Compound; Symmetry; Functional; Polycrystalline shear wave velocity [km s⁻¹]; Debye temperature from elastic constants [K]; measured
rock-salt CsCl; Fm-3m; PBE; 1.385; 130.1; "CsCl (CsCl type, Pm-3m): transverse speed of sound 1.586 km/s (298 K, Hill average from single-crystal constants, ultrasonic pulse); CsCl (Pm-3m): Debye temperature 168 K"